Simulation summary

PBEsol gives the (001) face of Co2Ag2Cu in C2/m, No. 12 (film thickness 5.5 Å) a mean distance to the nearest neighbour of 2.454 Å, a distance between the film's outermost nuclei of 4.294 Å and a shortest distance between two atoms of 2.281 Å.

r2SCAN predicts that the (100) face of Ag8Al3 in C2/m, No. 12 (film thickness 8.8 Å) has a mean distance to the nearest neighbour of 2.749 Å, a distance between the film's outermost nuclei of 7.970 Å and a shortest distance between two atoms of 2.633 Å.

r2SCAN predicts that the (11-20) face of O3-type NaTiS2 (film thickness 6.9 Å) has a mean distance to the nearest neighbour of 2.461 Å, a distance between the film's outermost nuclei of 5.684 Å and a shortest distance between two atoms of 2.309 Å.

HSE06 gives the (11-20) face of InBiTe2 in R3m, No. 160 (film thickness 13.1 Å) a mean distance to the nearest neighbour of 3.006 Å, a distance between the film's outermost nuclei of 11.43 Å and a shortest distance between two atoms of 2.889 Å.